1. Li₃Ga₂ (R3̄m, No. 166), Sn replacing Ga (Sn_{Ga}), 1/14 substitution: PBE density of states N(E) averaged over approximately EF ± 0.4 eV 0.172 states/eV per atom
2. Al₃InSb₃N (R3m, No. 160): r2SCAN density of states N(E) averaged over approximately EF ± 0.4 eV 0.300 states/eV per atom, formation energy referenced to the P4̄3m phases of In₄Sb₃N and Al₄Sb₃N -8.732 meV atom⁻¹
3. LiPt₂ (Fd3̄m, No. 227): PBE (remark: doubtful) density of states N(E) averaged over approximately EF ± 0.4 eV 0.402 states/eV per atom
4. Nb₂CN (Pmm2, No. 25), neutral H at an interstitial site (Hᵢ), 32 atoms per supercell: PBE density of states N(E) averaged over approximately EF ± 0.4 eV 0.473 states/eV per atom